{"compound": "clean Co(0001)", "system": "surface Co atom (bonded to 9 Co, and to C and Al of the adsorbate; 0.1 Å above the adsorbate-free surface's top heavy atom) beside intact adsorbed AlEt3, adsorbate coverage of 1.19 per nm²", "method": "r²SCAN ΔSCF on r²SCAN+rVV10 geometries", "remark": "its lab check passed, but had no case like this; partly dissociated, with a bond stretched by over 18%; at best metastable, as a reacted form is lower; about the mean of a spin-split line", "Co 2p3/2 binding energy shift relative to the substrate peak [eV]": -0.01, "Co 2p3/2 XPS shift due to initial-state effects, measured from the substrate's own peak [eV]": -0.16, "final-state term of ΔEB(Co 2p3/2) relative to the substrate peak [eV]": 0.15}